crystal, space group, case, theory, remark, defect formation enthalpy ΔH_f [eV]
RhCo4Ga5, P4/mmm, "neutral missing Rh atom, 40-atom cell, from the pure elements", DFT (PBEsol), -, 1.31
CaRu2C2, I4/mmm, "neutral Ca-on-Ru antisite, 25-atom cell, from the pure elements", r2SCAN meta-GGA, -, 1.20
GaAl4P4Sb, Cm, "neutral missing P atom (site 2 of 4), 30-atom cell, from the pure elements", PBEsol+D3, doubtful: it includes the strain energy of another functional's geometry, 3.54
Sr2ZnGa2, C2/m, "neutral Zn-on-Ga antisite (4-fold site), 30-atom cell, from the pure elements", PET-OMAD-S (machine-learned potential), -, 0.46
Pt5PdZn2, Pbam, "neutral missing Pt atom (site 2 of 3), 32-atom cell, from the pure elements", SevenNet-l3i5 (machine-learned potential), -, 1.23
CsScCdBr6, P312, "neutral missing Br atom, 27-atom cell, from the pure elements", SCAN+rVV10, doubtful: it includes the strain energy of another functional's geometry, 3.66
Hf6NiTe2, P31m, "neutral Ni-on-Hf antisite (14-fold site), 27-atom cell, from the pure elements", SevenNet-l3i5 (machine-learned potential), -, 0.75
ordered Cd0.75Zn0.25Se, Pm, "neutral missing Cd atom (site 3 of 3), 32-atom cell, from the pure elements", HSE06 hybrid DFT, doubtful: it includes the strain energy of another functional's geometry, 4.42
Mo4C3Si, Pmm2, "neutral N in an interstitial position, 32-atom cell, from the pure elements", DFT (PBEsol), -, 1.62
Ba2SrCaO4, P2/m, "neutral missing Ca atom, 32-atom cell, from the pure elements", r2SCAN meta-GGA, -, 7.83
Au7Ag2In2, C2/m, "neutral Ag-on-Au antisite (10-fold site), 33-atom cell, from the pure elements", PET-OMat-S (machine-learned potential), -, 0.23
MgSc6SnN8, P-42m, "neutral missing N atom (next to 1 Mg and 3 Sc), 32-atom cell, from the pure elements", MACE-MPA-0 (machine-learned potential), -, 3.74
Sn4S3SeTe4, Cm, "neutral Se vacancy, 48-atom cell, from the pure elements", r2SCAN meta-GGA, doubtful, 0.90
In6P2As3Sb, P-4m2, "neutral missing In atom (site 2 of 3), 24-atom cell, from the pure elements", DFT-LDA, doubtful: it includes the strain energy of another functional's geometry, 2.50
Ba5Ga2Sb, Fmmm, "neutral missing Sb atom, 32-atom cell, from the pure elements", HSE06 hybrid DFT, doubtful: it includes the strain energy of another functional's geometry, 3.45
Ag6Mo2O7F3Cl, P3m1, "neutral missing F atom, 38-atom cell, from the pure elements", HSE06 hybrid DFT, doubtful: it includes the strain energy of another functional's geometry, 4.95